DFT results

The (100) face of La2Ru2Al (Immm) (8.0 Å slab) was studied in MVS, where its vacuum work function equals 3.09 eV.